Calculated properties

crystal & symmetry & system & method & remark & result \\
\hline
KCdCO3F & P-6m2 & at 1.5 GPa & r2SCAN & doubtful & orientationally averaged effective hole mass (harmonic average) 6.060 m_e \\
ordered Rb$_{0.4}$Na$_{0.6}$Br & C2/m & - & WC & - & orientationally averaged effective hole mass (harmonic average) 1.278 m_e \\
RbKSnCl$_{6}$ & I$\bar{4}$ & - & r2SCAN & doubtful & orientationally averaged effective hole mass (harmonic average) 2.140 m_e \\
Mg$_{2}$Sn$_{5}$ZnO$_{8}$ & P4mm & - & r²SCAN+rVV10 & - & orientationally averaged effective hole mass (harmonic average) 1.498 m_e \\
Cu2ZnGa2S5 & Cm & +2.4% biaxial strain in the (010) plane & r2SCAN & - & orientationally averaged effective hole mass (harmonic average) 0.829 m_e; mean in-plane stress σ$_{∥}$ (positive = tensile) 3.643 GPa \\
ordered Sr$_{2}$Sn$_{0.75}$Ge$_{0.25}$P$_{2}$ & P1 & constrained to the Ba$_{8}$Sn$_{3}$GeP$_{8}$ lattice & r2SCAN & doubtful & orientationally averaged effective hole mass (harmonic average) 1.497 m_e \\
C$_{18}$H$_{8}$B$_{2}$N$_{4}$O$_{4}$ & P$\bar{1}$ & at 3 GPa & optB86b-vdW & doubtful & orientationally averaged effective hole mass (harmonic average) 0.877 m_e \\
CaIn$_{2}$O$_{4}$ & Fd$\bar{3}$m & - & PBEsol & doubtful & orientationally averaged effective hole mass (harmonic average) 1.788 m_e \\
La$_{2}$GeCl$_{2}$ & R$\bar{3}$m & - & rev-vdW-DF2 & doubtful & orientationally averaged effective hole mass (harmonic average) 0.823 m_e \\
GeSc$_{2}$Te$_{4}$ & I$\bar{4}$m2 & - & r2SCAN & doubtful & orientationally averaged effective hole mass (harmonic average) 0.414 m_e \\
CdTiSi$_{2}$O$_{7}$ & C2 & - & r2SCAN & - & orientationally averaged effective hole mass (harmonic average) 2.446 m_e; median optical excitation energy 8.779 eV \\
NaScTe$_{2}$ & P6$_{3}$/mmc & - & r2SCAN & - & orientationally averaged effective hole mass (harmonic average) 0.308 m_e \\
ordered In$_{0.2}$Al$_{0.8}$P$_{0.8}$Sb$_{0.2}$ & R3m & - & r²SCAN-L & - & orientationally averaged effective hole mass (harmonic average) 0.306 m_e \\
HfCl$_{4}$ & P2/c & biaxial ε$_{∥}$ = +1%, (001) plane & rev-vdW-DF2 & doubtful & orientationally averaged effective hole mass (harmonic average) 1.684 m_e \\
Ca$_{2}$MgO$_{3}$ & P$\bar{3}$m1 & - & LDA & - & orientationally averaged effective hole mass (harmonic average) 0.889 m_e \\
Na4AuH3 & Fmmm & - & PBEsol & - & orientationally averaged effective hole mass (harmonic average) 0.585 m_e \\